| Formula | Case | Functional | W-F distance at the transition state (a bond that the reaction breaks) [Å] | Lower bound on the transition state's imaginary frequency [cm-1] |
|---|---|---|---|---|
| bare Co(0001) surface | reaction WF4* → WF3* + F* (further dissociation; following WF6 → WF5* + F* and then WF5* → WF4* + F*; the grafted W is bonded to five Co of the surface), 0.84 nm² cell | r²SCAN+rVV10 | 2.81 | 39 |